{"formula": "FE Hf0.5Zr0.5O2(111) (Pca2_1) between (111)-oriented iridium plates with no voltage across them", "case": "6 cation planes thick, ordered alloy, fcc Ir strained to fit the film, abrupt single-domain model, polarization counted from cubic fluorite, with 1 O removed for each outermost cation at its top interface, polarized toward the top interface", "xc": "PBEsol on r2SCAN+rVV10 geometries", "remark": "not checked against measurements; includes any change in the interface's reconstruction", "uncorrected reaction energy for oxygen loss from the stoichiometric interface, referred to O2 at 0 K [eV per O removed]": 3.51}
{"formula": "RuAl(110)/Pca2_1-Hf0.5Zr0.5O2(001)/RuAl(110) heterostructure under short-circuit boundary conditions", "case": "8 cation planes thick, ordered alloy, CsCl-type RuAl strained to fit the film, abrupt single-domain model, polarization counted from cubic fluorite, with 1 O removed for each outermost cation at its top interface, polarized toward the top interface", "xc": "spin-polarized r2SCAN+rVV10 on geometries relaxed without spin", "remark": "not checked against measurements; includes any change in the interface's reconstruction", "uncorrected reaction energy for oxygen loss from the stoichiometric interface, referred to O2 at 0 K [eV per O removed]": 4.30}
{"formula": "MFM capacitor at V = 0 (film: Pca21 ZrO2 (111), both electrodes: Ru (0001))", "case": "6 cation planes thick, hcp Ru strained to fit the film, abrupt single-domain model, polarization counted from cubic fluorite, with 1/2 O removed for each outermost cation at its top interface, polarized away from the top interface", "xc": "PBEsol with a finer k-mesh on r2SCAN+rVV10 geometries", "remark": "not checked against measurements; includes any change in the interface's reconstruction", "uncorrected reaction energy for oxygen loss from the stoichiometric interface, referred to O2 at 0 K [eV per O removed]": 3.62}